Simulation summary

W2GaC (space group R3m), -1.2% biaxial strain in the (0001) plane by r2SCAN → cell volume per atom 13.0 Å³ per atom
tetragonal Sr2BeN2 (strontium beryllium nitride) (space group No. 139) by r2SCAN → cell volume per atom 17.3 Å³ per atom